formula; symmetry; method; atomic volume [A^3/atom]
Lu6Bi9MgTe24; R3m; r²SCAN+rVV10; 34.0